DFT results

- NbRh8 (110) surface in #139, 11.4 Å film: r2SCAN+SOC electron work function 4.8 eV
- Mo8MgAl39 in C2: HSE06 density of states within about 0.4 eV of the Fermi energy 0.148 states/eV per atom
- MgSO4 in #141: LAK computed Eg^dir 6.817 eV
- YbNiAl in P-62m, (10-10) surface, 5.7 Å film: BEEF-vdW (remark: doubtful: it includes the strain energy of another functional's geometry) surface energy σ 1.1 J m⁻²
- MgZrN2 (110) surface in #141, 11.0 Å film: LDA VBM depth below vacuum 4.2 eV
- ordered In0.375Ga0.625Se0.5S0.5 in #6, nanosheet, 2 layers: rVV10 electron effective mass m* 0.17 m0
- Y3AuAl3Si2 (10-10) surface in #189, 6.0 Å film: r2SCAN+SOC computed band gap 0.0 eV
- SrFe2PAs in #107, neutral iron vacancy (V_{Fe}), 25-atom cell, from the pure elements: MS-B86bl (remark: doubtful: it includes the strain energy of another functional's geometry) E_form 0.9 eV
- TaPt2, film with its surfaces parallel to the (001) planes, about 10 Å thick: optB86b-vdW electron work function 5.1 eV
- Ga7Te10 in #155, substitutional chlorine on the tellurium site (Cl_{Te}) (site 1 of 5), 1 in 20: PET-MAD-S 1.6 (machine-learned potential) substitution energy E_sub -0.8 eV
- zircon (ZrSiO4), substitutional rhodium on the silicon site (Rh_{Si}), 12.5% Rh: M05-2X computed maximum bandgap in the neighbourhood of the Fermi energy 6.046 eV, computed ε(lowest unoccupied) − ε(highest occupied) 6.046 eV, net μ_spin per cell 1 μB, max. atomic spin moment ms 0.623 μB; vs lab value: undoped ZrSiO4 (body-centred tetragonal, I41/amd): band gap 6.5 eV (approximate experimental value)
- ordered GaTe0.5Se0.5 in #156: PBEsol+D3(BJ) volume 26 A^3/atom